Compound & Symmetry & Method & Result \\
\hline
Cu₃Ga₇ & Im-3m, No. 229 & r²SCAN & interband ε2 (0.5 eV) 182; interband ε2 (0.75 eV) 128; interband ε2 (1 eV) 91; interband ε2 (1.25 eV) 59; interband ε2 (1.5 eV) 43; interband ε2 (2 eV) 26 \\
YScZr₂Sb₂ & I4mm, No. 107 & r²SCAN & interband ε2 (0.5 eV) 50; interband ε2 (0.75 eV) 42; interband ε2 (1 eV) 20; interband ε2 (1.25 eV) 17; interband ε2 (1.5 eV) 17; interband ε2 (2 eV) 13 \\
YMg₂Zn₁₀ & Fmmm, No. 69 & r²SCAN & interband ε2 (3 eV) 15; interband ε2 (5 eV) 3.6 \\
CaMgAu₂Ga & I-4m2, No. 119 & r²SCAN & interband ε2 (3 eV) 6.1; interband ε2 (5 eV) 5.1 \\
Sc₂Zn & Cmcm, No. 63 & r²SCAN & interband ε2 (3 eV) 10; interband ε2 (5 eV) 6.3 \\
In₂Sn₄Bi & Cmmm, No. 65 & r²SCAN & interband ε2 (0.5 eV) 151; interband ε2 (0.75 eV) 108; interband ε2 (1 eV) 94; interband ε2 (1.25 eV) 60; interband ε2 (1.5 eV) 45; interband ε2 (2 eV) 20 \\
PdPt₁₂Cu₃ & P4/mmm, No. 123 & r²SCAN & interband ε2 (3 eV) 10; interband ε2 (5 eV) 4.4 \\
Ca₂Lu₂Sn₂O & I4/mmm, No. 139 & r²SCAN & interband ε2 (0.5 eV) 16; interband ε2 (0.75 eV) 12; interband ε2 (1 eV) 11; interband ε2 (1.25 eV) 11; interband ε2 (1.5 eV) 12; interband ε2 (2 eV) 10 \\
BaNi2Rh & Pmmn & r²SCAN & interband ε2 (0.5 eV) 69; interband ε2 (0.75 eV) 53; interband ε2 (1 eV) 32; interband ε2 (1.25 eV) 27; interband ε2 (1.5 eV) 22; interband ε2 (2 eV) 13 \\
La3Bi2Se & P-3m1 & r2SCAN+rVV10 & interband ε2 (3 eV) 10; interband ε2 (5 eV) 9.0 \\
Fe₂Si & P-62m, No. 189 & r²SCAN & interband ε2 (0.5 eV) 40; interband ε2 (0.75 eV) 36; interband ε2 (1 eV) 43; interband ε2 (1.25 eV) 43; interband ε2 (1.5 eV) 32; interband ε2 (2 eV) 25 \\
Mg₇Zn₃ & P6₃mc, No. 186 & r²SCAN & interband ε2 (3 eV) 5.4; interband ε2 (5 eV) 1.1 \\
BaLaIr & R-3m, No. 166 & r2SCAN+rVV10 & interband ε2 (0.5 eV) 36; interband ε2 (0.75 eV) 25; interband ε2 (1 eV) 20; interband ε2 (1.25 eV) 18; interband ε2 (1.5 eV) 16; interband ε2 (2 eV) 8.5 \\
CeAcVN₄ & Cmcm, No. 63 & r²SCAN & interband ε2 (3 eV) 10; interband ε2 (5 eV) 5.2 \\
CaCd₂In & Cmcm, No. 63 & r²SCAN & interband ε2 (0.5 eV) 37; interband ε2 (0.75 eV) 20; interband ε2 (1 eV) 23; interband ε2 (1.25 eV) 23; interband ε2 (1.5 eV) 30; interband ε2 (2 eV) 32 \\
antiperovskite Mn₃PdN & Pm-3m, No. 221 & r²SCAN & interband ε2 (0.5 eV) 45; interband ε2 (0.75 eV) 26; interband ε2 (1 eV) 27; interband ε2 (1.25 eV) 26; interband ε2 (1.5 eV) 17; interband ε2 (2 eV) 15 \\
NaIr₃B₂ & P6/mmm, No. 191 & r²SCAN & interband ε2 (0.5 eV) 7.4; interband ε2 (0.75 eV) 16; interband ε2 (1 eV) 45; interband ε2 (1.25 eV) 27; interband ε2 (1.5 eV) 11; interband ε2 (2 eV) 5.7 \\
AgZn4Al7 & P-3m1 & r²SCAN & interband ε2 (0.5 eV) 227; interband ε2 (0.75 eV) 146; interband ε2 (1 eV) 65; interband ε2 (1.25 eV) 41; interband ε2 (1.5 eV) 33; interband ε2 (2 eV) 28 \\
YMg₂ZrAu₄ & P4/mmm, No. 123 & r²SCAN & interband ε2 (0.5 eV) 73; interband ε2 (0.75 eV) 34; interband ε2 (1 eV) 22; interband ε2 (1.25 eV) 16; interband ε2 (1.5 eV) 12; interband ε2 (2 eV) 8.8 \\
Pd₆Ga₂Al & P4₂/mnm, No. 136 & r²SCAN & interband ε2 (3 eV) 9.0; interband ε2 (5 eV) 5.7 \\
Pt₉AuGa₂ & P4/mmm, No. 123 & r²SCAN & interband ε2 (0.5 eV) 88; interband ε2 (0.75 eV) 59; interband ε2 (1 eV) 38; interband ε2 (1.25 eV) 32; interband ε2 (1.5 eV) 29; interband ε2 (2 eV) 32 \\
MoNi₆Al & P4/mmm, No. 123 & r²SCAN & interband ε2 (3 eV) 16; interband ε2 (5 eV) 6.8 \\
Mg5PdZn4 & P4/mmm & r²SCAN & interband ε2 (0.5 eV) 88; interband ε2 (0.75 eV) 105; interband ε2 (1 eV) 69; interband ε2 (1.25 eV) 42; interband ε2 (1.5 eV) 24; interband ε2 (2 eV) 12 \\
Ca₂RhPd₃As₄ & P-4m2, No. 115 & r²SCAN & interband ε2 (0.5 eV) 73; interband ε2 (0.75 eV) 49; interband ε2 (1 eV) 34; interband ε2 (1.25 eV) 24; interband ε2 (1.5 eV) 20; interband ε2 (2 eV) 10 \\
SrScRuO₆ & P312, No. 149 & r²SCAN & interband ε2 (3 eV) 3.3; interband ε2 (5 eV) 0.14 \\
Y₃Pt₂ZnIn₃ & P-62m, No. 189 & r²SCAN & interband ε2 (0.5 eV) 28; interband ε2 (0.75 eV) 26; interband ε2 (1 eV) 42; interband ε2 (1.25 eV) 38; interband ε2 (1.5 eV) 29; interband ε2 (2 eV) 20 \\
BaAg₂P₄ & Fddd, No. 70 & r²SCAN & interband ε2 (3 eV) 12; interband ε2 (5 eV) 8.9 \\
RuSn₆Bi₂ & P-62m, No. 189 & r2SCAN+rVV10 & interband ε2 (3 eV) 21; interband ε2 (5 eV) 6.0 \\
La₃Au₄Zn₄ & Immm, No. 71 & r²SCAN & interband ε2 (3 eV) 9.7; interband ε2 (5 eV) 8.2 \\
Y₃Ni₂Si₃ & Cmcm, No. 63 & r²SCAN & interband ε2 (0.5 eV) 42; interband ε2 (0.75 eV) 33; interband ε2 (1 eV) 25; interband ε2 (1.25 eV) 22; interband ε2 (1.5 eV) 19; interband ε2 (2 eV) 14 \\
Sr₂Pd₆GaAs & R-3m, No. 166 & r²SCAN & interband ε2 (3 eV) 9.8; interband ε2 (5 eV) 4.3 \\
NiRu4P3 & P63mc & r²SCAN & interband ε2 (0.5 eV) 68; interband ε2 (0.75 eV) 35; interband ε2 (1 eV) 29; interband ε2 (1.25 eV) 24; interband ε2 (1.5 eV) 20; interband ε2 (2 eV) 17 \\